DFT results

Compound  Space group  System  Theory  Remark  Result
amorphous In-Ga-Zn-O (In:Ga:Zn = 1:3:2)  -  O atom (bonded to 2 In and 2 Zn at 1.93 to 2.28 Å), no defects, quench #1  r²SCAN  such values missed their lab check; a learned potential made the glass  ¹⁷O C_Q 2.75 MHz; quadrupolar asymmetry 0.88
Br-adsorbed Pt(111) (θ = 3.7 Br/nm², initially adsorbate-free surface)  -  reaction 1/2 Br2(g) → Br(surface), 0.80 nm² surface cell  rev-vdW-DF2//r²SCAN+rVV10  r2SCAN+rVV10 missed its lab check; r2SCAN+rVV10's magnetism here may be an artefact  mean ΔE_rxn from zero up to this coverage -1.45 eV; coverage-averaged reaction energy, 1.2 nm⁻² → this coverage -1.40 eV
4H-SiC  -  P(i) defect  G0W0 from r²SCAN + r²SCAN relaxation energies  a lower state may be missing; the host's gap may be too narrow; not converged with the cell's size; not checked against measurements  (1+/1-) level relative to the valence band maximum 2.38 eV
gaseous TaF3(OH)  -  name: trifluoro(hydroxo)tantalum  ωB97M-V//ωB97X-D3(BJ)  -  cation energy change on optimisation from the neutral molecule's geometry -1.46 eV; energy of the relaxed anion relative to the anion at the neutral geometry -0.80 eV
P42/nmc tetragonal HfO2, Al on 12.5% of cation sites, compensating O vacancies on 3.12% of O sites  -  fully relaxed Hf28Al4O62 supercell, one special quasi-random structure  r²SCAN  the same calculation in r2SCAN+rVV10 missed its lab check; a more distorted form of the stress-free polar phase is lower; the tetragonal cell is distorted, and is tetragonal only on average  total energy difference with respect to the polar Pca2_1 polymorph -47.7 meV per formula unit
H_i defect in amorphous In-Zn oxide, cation ratio In:Zn = 1:1  -  simulation cell of 162 atoms, sample ID 4, Fermi level at the conduction band bottom, energies vs. ½H2  HSE06  a learned potential made the glass; not checked against measurements; includes a lasting rearrangement of the glass  E_form at the most stable site (OH beside 2 trapped e⁻, q = -1) -0.09 eV
GeSi3  P-4m2, #115  vanadium on the germanium site, alloy with ordered site occupancies, growth conditions best suited to forming the defect, μ_V − μ_V(elemental) = -1.39 eV, μ_Ge − μ_Ge(elemental) = 0 eV  r²SCAN with HSE06 band edges  the defect may not keep this charge in a larger cell; not checked against measurements  formation energy at the VBM for charge state +1 4.67 eV
the gas-phase dissociation GaMe2(O2CH)⁻ (rearranged) → GaMe(O2CH) + CH3⁻  -  -  ωB97M-V//ωB97X-D3(BJ)  not checked against measurements  dissociation energy at 0 K 3.29 eV
gas-phase ion-pair formation e⁻ + AlMe2(SH) → AlMe2⁺ + SH⁻ + e⁻  -  -  CCSD(T)//ωB97X-D3(BJ)  not checked against measurements  Eth (thermochemical, 0 K) 8.14 eV
CH2CCH2 adsorbed on the Ir(111) surface  -  -  optB88-vdW//rev-vdW-DF2  the same calculation in rev-vdW-DF2 missed its lab check on binding energies  ΔG_ads (harmonic approximation, 200 °C, 10 Pa) -1.14 eV; ΔG_ads (harmonic approximation, 300 °C, 10 Pa) -0.87 eV; ΔG_ads (harmonic approximation, 400 °C, 10 Pa) -0.60 eV
beta-Si3N4  -  Mn(Si) defect, charge 0, spin 3/2, about Cs symmetry, nucleus: Si with 4 N at 1.72 to 1.73 Å, 3.03 Å from the atom with the most spin  r²SCAN on HSE06 geometries  -  net unpaired spin inside the atomic Voronoi polyhedron 0.009 electrons
freestanding (101)-oriented Hf0.5Zr0.5O2 thin film 8 cation layers thick, cut from the ferroelectric orthorhombic Pca2_1 phase  -  unpassivated surfaces, +1.5% equibiaxial strain, polar direction c, Hf and Zr ordered in alternate layers  r²SCAN+rVV10  not checked against measurements; it may have no barrier to the lower form; only metastable  interlayer separation Δz between cation planes 1 and 2 (plane 1 at the positive polar surface) 1.291 Å; interlayer separation Δz between cation planes 2 and 3 (plane 1 at the positive polar surface) 2.071 Å; interlayer separation Δz between cation planes 3 and 4 (plane 1 at the positive polar surface) 1.658 Å; interlayer separation Δz between cation planes 4 and 5 (plane 1 at the positive polar surface) 1.820 Å; interlayer separation Δz between cation planes 5 and 6 (plane 1 at the positive polar surface) 1.815 Å; interlayer separation Δz between cation planes 6 and 7 (plane 1 at the positive polar surface) 1.914 Å
substitutional N at the O site in amorphous Ga2O3  -  in place of an O atom that had three Ga nearest neighbors at 1.86, 1.89 and 1.96 Å  HSE06  a learned potential made the glass; not checked against measurements, and a related check on crystals missed; one site in one model  O-vacancy filling reaction energy vs. ½N2 (q_empty = 0, q_filled = -1, EF at CBM, favorable below zero) -1.30 eV; O-vacancy filling reaction energy vs. ½N2 (q_empty = +2, q_filled = -1, EF at CBM, favorable below zero) -2.51 eV
amorphous In-Ga-Zn-O (In:Ga:Zn = 1:2:1)  -  O atom (bonded to 2 In and 1 Ga; 2.65 Å from the defect) at an O vacancy holding one H (charge +1; as H on metal; the missing O was bonded to 3 Ga; nearest metals Ga at 1.9 Å, Ga at 2.3 Å, Ga at 2.3 Å, Zn at 2.5 Å and Ga at 3.4 Å)  LAK on r²SCAN geometries  such values missed their lab check; a learned potential made the glass  ¹⁷O C_Q 5.07 MHz
bare W(110) surface  -  reaction [C4H11O3Si]H* + HfCl4 → [C4H11O3Si]HfCl3* + HCl at a full inhibitor layer of butyltrihydroxysilane (bound by Si(nBu)(OH)3 → SiC4H11O3* + ½ H2; 5.4 per nm²), at a gas pressure of 10 Pa, in a 1.48 nm² simulation cell  transition-state theory on r²SCAN+rVV10  not checked against measurements; from a constrained structure, not a true saddle; with estimated vibrations  Ea(from adsorbed state, 250 °C) in the Arrhenius rate law 1.85 eV; log10 of the forward prefactor in s⁻¹ at 250 °C, with the adsorbed state as the initial state 11.3; log10(k/s⁻¹) from the adsorbed state at 250 °C -6.6; log10 of the probability of reaction per gas-surface collision at 250 °C -20.5
a-In-Zn-O (cation ratio In:Zn = 1:2)  -  In atom (bonded to 5 O at 2.09 to 2.22 Å), no defects, quench #1  HSE06 on r²SCAN geometries  such values missed their lab check, which had only other elements; a learned potential made the glass; the sign means little, as η is near 1  ¹¹⁵In quadrupolar coupling constant C_Q 272 MHz
amorphous Al2O3 with 7.2 OH per nm²  -  reaction O-H* + Mo(MeCp)(CO)2(NO) → O-Mo(CO)2(NO)* + MeCpH (Mo(MeCp)(CO)2(NO) = dicarbonyl(methylcyclopentadienyl)(nitrosyl)molybdenum) at a full inhibitor layer of acetylacetone (enol) (bound by Hacac + OH* → C5H7O2* + H2O; 3.6 per nm²), 1.11 nm² cell, gas at 10 Pa  transition-state theory on rev-vdW-DF2//r²SCAN+rVV10  not checked against measurements; a surface atom is drawn up, over an unknown barrier; an unconfirmed saddle; one patch of a glass that a learned potential made; the slab has a lower form; with estimated vibrations  log10 of the net turnover frequency in s⁻¹ at 150 °C, neglecting competing reactions -29.4; log10 of the net turnover frequency in s⁻¹ at 250 °C, neglecting competing reactions -24.2; log10 of the net turnover frequency in s⁻¹ at 350 °C, neglecting competing reactions -20.7
the aqueous oxidation of the Si-P bond of SiH2(OH)-PH2 (a cluster model of phosphorus-doped silicon) by H2O2  -  3 further explicit waters, etchant at 1 mol/L, an alternative to the lowest path found, multistep oxidation  ωB97M-V/SMD//B3LYP-D4  this method missed its lab check; probably too high, as this functional overestimates saddles with a long O-O bond  ΔG‡(25 °C, largest rise from reactants or any earlier minimum) 125.8 kJ mol⁻¹
Cu  Fm-3m, #225  freestanding 4.05 nm thick membrane with (110) surface orientation, made, thickness 32 ML, temperature 300 K, current direction [001]  RPBE on rescaled r²SCAN geometries  not checked against measurements  ballistic electrical conductance per unit transverse length 48.4 G₀/nm; ballistic conductance per unit area 0.903 ×10¹⁵ S/m²; ballistic conductance per unit area normalised by its bulk value 0.860; σ/σ_bulk in the constant relaxation time approximation with τ = τ_bulk 0.780
H_i close to the Si(001)–SiO2 boundary  -  7.1 Å into the Si from interface 1, bonded to 2 Si at charge +1, bonded to 1 Si at charge -1, Fermi level at the VBM of Si, against H2 molecules  r²SCAN  one site in one model; not checked against measurements  defect formation energy in charge state +1 1.05 eV; defect formation energy in charge state 0 1.67 eV
Si  Fd-3m, #227  Si-site C at the (111) ESF, q = 0  PBEsol on r²SCAN geometries  not checked against measurements  segregation energy at the site closest to the fault plane (negative = bound) 0.019 eV; minimum segregation energy among sites near the fault, negative if attractive 0.000 eV
As substituting for one W atom at a depth of 5.1 Å in Si-terminated tetragonal WSi2(112)  -  -  rev-vdW-DF2  this method missed its lab check on pure metals  As-on-W defect formation energy E_f (chemical potentials: gas-phase AsH3 − 3/2 H2 for As, elemental solid for W) 3.35 eV
Lu-doped wurtzite AlN with Lu on 4.17% of cation sites  -  fully relaxed Al46Lu2N48 supercell, one special quasi-random structure  r²SCAN  not checked against measurements  a 3.132 Å; lattice constant c 5.003 Å
N on O's site in amorphous In-Ga-Zn oxide (In:Ga:Zn = 2:1:1)  -  at an O site originally bonded to Ga at 1.84 Å, Zn at 1.86 Å, In at 2.14 Å  HSE06 (relaxed in HSE06)  a learned potential made the glass; not checked against measurements, and a related check on crystals missed; one site in one model  (0/1-) level's depth below the conduction band minimum 0.94 eV; (0/1-) level relative to the valence band maximum 1.52 eV
amorphous In-Ga-Zn oxide (In:Ga:Zn = 2:3:1)  -  Ga atom (bonded to 4 O; 3.52 Å from the defect) at an O vacancy (charge +2; the missing O was bonded to 1 In and 2 Ga; nearest metals Ga at 2.2 Å, In at 2.3 Å, Ga at 2.4 Å, Ga at 3.4 Å and Zn at 3.5 Å)  r²SCAN  not checked against measurements; a learned potential made the glass; without the cell's charged background, about 0.2 eV higher per unit of positive charge; with the core hole its sign may differ  Ga 1s binding energy shift in the initial-state approximation, relative to the Ga mean in the pristine film -0.12 eV; change in the atom's initial-state Ga 1s binding energy on introducing the defect 0.11 eV
diamond-cubic Ge  Fd-3m  interstitial Zn, in its lowest form at each charge  DD-r²SCAN  -  elastic dipole P at charge +2, Fermi level at the valence band maximum, with Pij = P δij (positive for expansion of the host) 7.8 eV
N,N'-dimethylacetamidinate (Me-amd) dissociation Al(Me-amd)(C2H5)2* → Al(C2H5)2* + Me-amd* on Al/Rh-terminated RhAl(110)  -  Me-amd: N,N'-dimethylacetamidinate  RPBE//rev-vdW-DF2  only an estimate, as no saddle converged; the reactant is unbound in this method, so this means little  barrier height from the adsorbed reactant to the transition state 0.08 eV
(Ca, Si)-codoped w-AlN with Ca on 16.7% and Si on 16.7% of cation sites  -  (0001) film, in-plane biaxial strain 0%, a single quasi-random Al32Ca8Si8N48 configuration  r²SCAN  not checked against measurements  clamped static relative permittivity perpendicular to the c axis 9.14; ε33^S (static) 11.26
aqueous-phase [Ni(C6H5N3)(H2O)5]2+  -  octahedral, triplet, ligand bound by 1 ring N, protonated at ring N; ligand, in any protonation state: benzotriazole  B3LYP-D4/C-PCM with no outer waters  -  r(Ni–N_ring) 2.052 Å; min. Ni–water bond length 2.096 Å; d_max(Ni–OH2) 2.103 Å
CH2NH2* dissociation to CHNH2* + H* on the IrAl(110) surface exposing both Al and Ir  -  -  r²SCAN+rVV10//rev-vdW-DF2  the same calculation in rev-vdW-DF2 missed its lab check  barrier height from the adsorbed reactant to the transition state 0.48 eV
zinc-blende InP  -  H(i) defect, charge +1, C3v symmetry, local vibrational mode: the highest of 4 found about its light atoms, mainly a stretch of P-H  r²SCAN  further local modes may be missing  kinetic energy distribution (KED) fraction for the H atom in the defect 0.97; fraction of the mode's kinetic energy on a P atom 1.42 Å from the defect's H atom 0.03; angle between ⟨111⟩ and the displacement of the defect H atom 0 °
polar orthorhombic (Pca21) Hf0.5Zr0.5O2 with Ge on 6.25% of the cation sites  -  clamped to the polar phase's (111) plane at 0% biaxial strain, in its own lowest orientation, one quasi-random Hf15Zr15Ge2O64 cell  HSE06 on r²SCAN+rVV10 geometries  not checked against measurements  energy relative to the polar orthorhombic Pca2_1 film 0.0 meV per formula unit